crystal, space group, system, functional, remark, result
monoclinic hafnium oxide, #14, "hafnium-site titanium complexed with hafnium-site lutetium, charge +1, spin 1, about C1 symmetry, nucleus: Ti with 7 O at 1.82 to 2.22 Å, part of the defect, 2.08 Å from the atom with the most spin", DD-PBE0 on HSE06 geometries, "transition-metal guests' couplings missed their lab check; the orbital term is left out, and may be large", axial ⁴⁷Ti hyperfine coupling b (A∥ = a + 2b) -0.12 MHz
amorphous-phase Ga2O3, -, "Ga atom (bonded to 5 O at 1.83 to 2.17 Å), undefected host, quenched structure no. 8", r2SCAN, "such values missed their lab check; a learned potential made the glass; the sign means little, as η is near 1", quadrupole coupling C_Q of ⁷¹Ga -19.4 MHz; field-gradient asymmetry η 0.93
equilibrium [Cr(H2O)6]³⁺ + C10H12N2O8⁴⁻ ⇌ [Cr(C10H12N2O8)]⁻ + 6 H2O in aqueous solution, -, "ligand, in any protonation state: ethylenediaminetetraacetate", ωB97M-V/SMD//B3LYP-D4 with 12 explicit outer waters, this method missed its lab check; the method's mean absolute error on like measurements is 2.5 log units, log10 of the binding constant at 25 °C 36.6; standard Gibbs energy of reaction at 25 °C -209.1 kJ/mol
"Si0.5Ge0.5(100) (2×1), H-capped on every dimer atom, with 13.1 nm⁻² of extra O added", -, "recoil ejection of SiO2(OH)2 from the surface, kick along the outward normal to the group SiO2(OH)2 as a whole with ligands that it shared with its neighbours, which has 1 O-Ge and 1 O-Si bonds to the surface and whose Si lies 1.80 Å below the highest atom, 1.22 nm² cell at 0 K, one trajectory after a recoil of 12.43 eV, the departing fragment being the kicked atoms with any ligands that hung on them, less any that have broken away", r2SCAN molecular dynamics, "may be off, as the trajectory didn't conserve energy well", force pulling the departing fragment back (at 11.8 fs) 7.26 eV/Å; force pulling the departing fragment back (at 23.8 fs) 7.70 eV/Å; force pulling the departing fragment back (at 40.3 fs) 5.20 eV/Å; force pulling the departing fragment back (at 65.54 fs) 5.50 eV/Å; force pulling the departing fragment back (at 112.96 fs) -2.09 eV/Å; force pulling the departing fragment back (at 164.82 fs) 0.19 eV/Å
"Pb-substituted InGaZnO4 (R3m, 11.1% of the Ga sublattice, 1.4×10²¹ cm⁻³)", -, "Ga and Zn separated into different layers, periodic neutral dopants, undoped r2SCAN lattice parameters, site sym. m", r2SCAN, not checked against measurements, magnetic moment per dopant 0.93 μB
"short-circuited MIM structure (insulator: wurtzite Al0.86Sc0.14N(0001), electrodes: MoSi2(110))", -, "8 cation planes thick, ordered alloy with zigzag chains of the rarer cation, tetragonal MoSi2 strained to fit the film, abrupt single-domain model, at the interface that the polarization points away from", r2SCAN+rVV10, not checked against measurements; the electrode is strained by up to 7.5%; an electrode reconstructed, areal density of contacts from the film's Sc to the electrode's Si 4.9 per nm²; shortest length of contacts from the film's Sc to the electrode's Si 2.73 Å; mean length of contacts from the film's Sc to the electrode's Si 2.99 Å; areal density of contacts from the film's Al to the electrode's Mo 6.6 per nm²; shortest length of contacts from the film's Al to the electrode's Mo 2.83 Å; mean length of contacts from the film's Al to the electrode's Mo 3.13 Å
reaction Ni(iPr-dad)2* → Ni(CH3CH(CH3)NCHCHNC(CH3)CH3)(iPr-dad)* + H* on Ni/Si-terminated NiSi(111) precovered with 3.9 Cl per nm², -, "1.54 nm² cell, iPr-dad: 1,4-diisopropyl-1,4-diazabutadiene", rev-vdW-DF2, "this method missed its lab check on clean surfaces' barriers; the layer rearranges into a higher form than its reference, and a lower one may exist; the search may have missed a lower arrangement of the layer; it binds differently on the clean surface", "energy of the transition state less that on the clean surface, both relative to the gas 0.54 eV"
reaction AlH3(N(CH3)3)* → AlH3* + N(CH3)3* on Al-terminated Al3Ta(110) precovered with 7.2 CH3 per nm², -, in-plane cell area 1.4 nm², RPBE//rev-vdW-DF2, "the layer rearranges into a lower form than its reference; only an estimate, as no saddle converged", "energy of the transition state relative to the gas-phase reactant 1.16 eV; energy of the transition state less that on the clean surface, both relative to the gas 1.45 eV"
reaction Mo(C6H6)(CO)3* + O* → Mo(cyclo[CCHCHCHCHCH])(CO)3* + OH* on Mo(110), -, -, harmonic transition-state theory on rev-vdW-DF2, "this method missed its lab check on barriers; an adsorbate's ring lies on the surface, and has nearly left its metal", "log10 of the backward rate constant in s⁻¹ (300 °C, per site at unit coverages) 0.5"
gaseous Nb(O)Me2, -, name: dimethyloxoniobium, binary-encounter-Bethe (BEB) theory on G0W0 levels//ωB97X-D3(BJ), not checked against measurements, total electron-impact ionization cross section at 8 eV 0.0332 Å²; total electron-impact ionization cross section at 10 eV 0.275 Å²; total electron-impact ionization cross section at 12 eV 0.926 Å²; total electron-impact ionization cross section at 15 eV 2.62 Å²; total electron-impact ionization cross section at 20 eV 5.80 Å²; total electron-impact ionization cross section at 30 eV 9.92 Å²
gaseous CuCp(C2Me2), -, name: (2-butyne)(cyclopentadienyl)copper, G0W0@ωB97X-D3(BJ)//ωB97X-D3(BJ), not checked against measurements, "binding energy of occupied level 7 (counted from the highest, with levels of like energy grouped) 10.9 eV; binding energy of occupied level 8 (counted from the highest, with levels of like energy grouped) 11.2 eV; binding energy of occupied level 9 (counted from the highest, with levels of like energy grouped) 12.3 eV; binding energy of occupied level 10 (counted from the highest, with levels of like energy grouped) 12.8 eV; binding energy of occupied level 11 (counted from the highest, with levels of like energy grouped) 13.1 eV; binding energy of occupied level 12 (counted from the highest, with levels of like energy grouped) 15.0 eV"
"indium zinc oxide (amorphous, 5 In per 1 Zn)", -, "In atom (bonded to 5 O; 2.32 Å from the defect) at an O vacancy holding two H (charge +2; as one H on metal and a hydroxyl; the missing O was bonded to 3 In; nearest metals In at 2.0 Å, In at 2.1 Å, In at 2.3 Å, Zn at 3.4 Å and In at 3.6 Å)", r2SCAN, "such values missed their lab check, which had only other elements; a learned potential made the glass", quadrupole coupling C_Q of ¹¹⁵In 386 MHz; field-gradient asymmetry η 0.54